elementary step *Ti(NH)I₃ → *Ti(HI)NI₂ on the N/Ti-terminated (100) surface of TiN
functional: harmonic transition-state theory on r2SCAN+rVV10//rev-vdW-DF2
remark: the same calculation in rev-vdW-DF2 missed its lab check on barriers
lg(k_fwd/s⁻¹) at 200 °C: -14.0
lg(k_fwd/s⁻¹) at 300 °C: -9.2
lg(k_fwd/s⁻¹) at 400 °C: -5.8

α-cristobalite SiO2(101) with 4.9 single silanols per nm², reaction O-Hf(NEt2)3* + H2O → O-Hf(NEt2)2(OH)* + HNEt2 (co-reactant's ligand exchange; following O-H* + Hf(NEt2)4 → O-Hf(NEt2)3* + HNEt2; the grafted Hf is bonded to one O and one OH of the surface), 1.63 nm² cell
functional: ωB97M-V//r2SCAN+rVV10
remark: not checked against measurements
ΔE_ads before reaction (negative if bound): -0.74 eV
ΔE_rxn from the separated reactants to the separated products: -0.05 eV
reaction energy for the lowest-energy site found, between separated reactants and separated products: -0.52 eV
reaction energy from separated reactants to adsorbed products, before desorption: -0.85 eV
desorption energy E_des (gaseous product): 0.80 eV

the reaction Ti(CH3)Cl* → Ti(CH3)* + Cl* on Si-terminated C49-TiSi2(021) (axes a < c < b)
functional: harmonic transition-state theory on rev-vdW-DF2
remark: this method missed its lab check on barriers
lg(k_fwd/s⁻¹) at 200 °C: 4.4
lg(k_fwd/s⁻¹) at 300 °C: 5.9
lg(k_fwd/s⁻¹) at 400 °C: 7.0
log₁₀(k_−1/s⁻¹), reverse step, per site with θ = 1 for each reacting adsorbate, T = 300 °C: 8.7

tetragonal LaPd₂Sb₂ [P4/nmm, no. 129], crystal structure from r2SCAN
functional: LAK + Boltzmann transport with a constant mean free path
remark: the same calculation in r2SCAN missed its lab check
ordinary Hall effect (OHE) coefficient in a weak a-axis magnetic field at 295 K (negative for electrons): 4.27 ×10⁻¹⁰ m³/C
weak-field ordinary Hall constant at 295 K for a c-axis field (positive if hole-like): -0.170 ×10⁻¹⁰ m³/C
low-field ordinary Hall constant at 295 K, averaged over field directions (positive if hole-like): 2.79 ×10⁻¹⁰ m³/C